| Formula | Space group | Case | Method | Remark | Result |
|---|---|---|---|---|---|
| CuGaC4N4 | P-43m | - | DFT (r2SCAN) | - | lowest zone-center optical phonon frequency (negative if imaginary) 62.77 1/cm; average ε_∞ 2.784; direction-averaged n(0) 1.669; n_e − n_o 0.000 |
| Ga5N4As | I-4m2 | on the lattice of Al5N4As | DFT (r2SCAN) | - | density of states N(E) averaged over approximately E_F ± 0.2 eV 0.065 states/eV per atom |
| Ti3WPd2 | Cmmm | - | EAM (force field) | doubtful: it relaxed to a cell whose proportions differ from the given one's by over 8% | lowest zone-center optical phonon frequency (negative if imaginary) 38.94 1/cm |
| ZrWSn2S8 | C2/m | - | PET-MAD-S 1.6 (machine-learned potential) | - | volume per atom 23.5 Å³ per atom |
| SrIrGe3 | I4mm | - | DFT (r2SCAN) | - | ρ(300 K) 27.8 μΩ cm |
| CuAlS2 | P63/mmc | - | PBEsol+D3(BJ) | - | ΔE_f -0.77 eV/atom |
| NiAs-type AlAs | P63/mmc | +1.2% (0001) biaxial strain | DFT (LDA) | - | density of states N(E) averaged over approximately E_F ± 0.2 eV 0.180 states/eV per atom; mean Fermi velocity ⟨v_F⟩ 7.181 10⁵ m/s; energy relative to the unstrained structure 2.151 meV per atom; average of the two in-plane principal stresses (tension taken as positive) 1.756 GPa |
| NiCuAl | Cmcm | -2.4% biaxial strain in the (010) plane | vdW-DF3-opt1 | - | volume per atom 11.3 Å³ per atom |
| Hf2CSb | P63/mmc | - | DFT-PBEsol | - | density of states N(E) averaged over approximately E_F ± 0.2 eV 0.454 states/eV per atom |
| ZrNi6Al | P4/mmm | at p = 16 GPa | EAM (force field) | - | volume per atom 11.4 Å³ per atom |
| Ba2NiCuAs2 | P-6m2 | in the unit cell of Ba2NiAuAs2 | DFT (r2SCAN) | - | net magnetization 0.05 μB per atom |
| V2Ir3Si | P4/mmm | - | DFT (r2SCAN) | - | density of states N(E) averaged over approximately E_F ± 0.2 eV 0.598 states/eV per atom; orientationally averaged unscreened plasma frequency 5.173 eV; Drude plasma frequency for light polarized in the basal plane 5.513 eV; c-axis unscreened plasma energy 4.415 eV; ρ × λ (directional average) 9.895 10⁻¹⁶ Ω m²; ρλ perpendicular to the c-axis 8.309 10⁻¹⁶ Ω m² |
| CdSn2Se2Te | P3m1 | +1.5% (0001) biaxial strain | HISS+SOC | - | volume per atom 28.9 Å³ per atom |
| MgCd2HgTe4 | P2/m | - | vdW-DF3-opt1 | doubtful: it includes the strain energy of another functional's geometry | ΔE_f -0.33 eV/atom |
| KAlTe2 | C2 | - | DFT (r2SCAN) | doubtful | m_h* (harmonic average over directions) 1.771 m_e |
| ZnZrO3 | R-3 | - | hybrid DFT (HSE06) | doubtful: it includes the strain energy of another functional's geometry | ΔE_f -2.69 eV/atom |
| LiSrSb | P63/mmc | - | mBJ | - | absorption edge at α = 10 μm⁻¹ 2.267 eV; optical reflectance for 589 nm light 33.56 %; index of refraction at 589 nm 3.738; Im(ñ) at 589 nm 0.237; index of refraction at 193 nm 0.890; Im(ñ) at 193 nm 1.884 |
| K2CaH3F | Immm | - | DFT (LDA) | - | ΔE_f -1.14 eV/atom |
| K5AuBi2 | R-3m | - | DFT (LDA) | doubtful: the gap is so narrow that the bands may be crossed or inverted | computed direct gap E_g,dir 0.296 eV |
| AsTeCl | P63mc | - | DFT (LDA) | - | bulk modulus B 35 GPa |
| SnGe3O8 | Cmmm | - | PET-OMAD-S (machine-learned potential) | - | bulk modulus B 211 GPa |
| Cs2H2SSe | Pm | - | DFT-PBEsol | - | electron band mass 0.37 m_e |
| LaTeF | R-3m | - | GW (G0W0@r²SCAN) | - | computed energy band gap 1.78 eV |
| Ba2CaS3 | P-3m1 | - | DFT (r2SCAN) | - | cell parameter a 4.363 angstrom; c-axis length 10.77 angstrom; crystal density 3.844 g/cm^3; average nearest-neighbor distance 3.061 angstrom; average distance d_avg from Ba to the 6 nearest atoms 3.167 angstrom |